{"compound": "CuK2Cl5", "space_group": "I4mm, #107", "system": "element: Cl, hole: whole", "method": "r2SCAN, with a whole hole", "energy of the first inflection in the chlorine K-edge XANES in the full core-hole (FCH) approximation [eV]": 2819.5, "Cl K-edge first-peak energy with a full core hole [eV]": 2819.9, "full-core-hole (FCH) Cl 1s photoabsorption cross section at the lowest-energy peak [Mb]": 0.027, "photon energy of the most intense Cl 1s NEXAFS resonance with a full core hole [eV]": 2826.9}